First-principles data

r2SCAN+rVV10 gives monoclinic C6H4Br2O2S in Cc, no. 9 a hull distance of 357 meV atom⁻¹, an E_coh per atom of 4.60 eV/atom and a theoretical density of 2.50 g/cm³.